| crystal | functional | remark | energy change of the surface reaction, each species adsorbed on its own [eV] |
|---|---|---|---|
| loss of one H atom from adsorbed CH3CH2C(O)CHCHCHC to the Ru(0001) surface, leaving CH3CH2C(O)CHCCHC* and H* | r²SCAN+rVV10//rev-vdW-DF2 | not checked against measurements | -0.30 |
| decomposition of adsorbed MoO(OH)Cl2 to adsorbed MoOCl2 and adsorbed OH on the Mo(321) surface | r²SCAN+rVV10//rev-vdW-DF2 | this method puts whole depositions too far uphill | -0.46 |